According to DFT-PBEsol, CSi3O8 in P3m1 (remark: doubtful) has a hole effective mass (harmonic mean over directions) of 1.335 m0. At the DFT (LDA) level, trigonal GaYSb2 in P3m1 shows a hole effective mass (harmonic mean over directions) of 0.197 m0. At the DFT (LDA) level, orthorhombic YSc3AlInN6 in Pmm2 (+1.6% uniaxial deformation along [100]) (remark: doubtful) shows a hole effective mass (harmonic mean over directions) of 0.461 m0. At the rSCAN level, Mo2SSe2Te in P3m1 (-0.75% biaxial strain in the (0001) plane) shows a hole effective mass (harmonic mean over directions) of 1.046 m0. According to DFT-PBEsol, cubic lead nickel tungstate in Fm-3m (-1% uniaxial deformation along [001]) (remark: doubtful) has a hole effective mass (harmonic mean over directions) of 0.712 m0. According to PBE+D3, K3Na3Cu6As4 in Cm has a hole effective mass (harmonic mean over directions) of 0.465 m0. At the DFT-PBE level, Ge3Si3N8 in Imm2 (+2% biaxial strain in the (001) plane) shows a hole effective mass (harmonic mean over directions) of 0.745 m0, a strain-induced change in total energy of 9.838 meV per atom and a mean biaxial stress (tension positive) of 8.368 GPa. At the WC level, CdZn3SSe3 in R3m shows a hole effective mass (harmonic mean over directions) of 0.240 m0.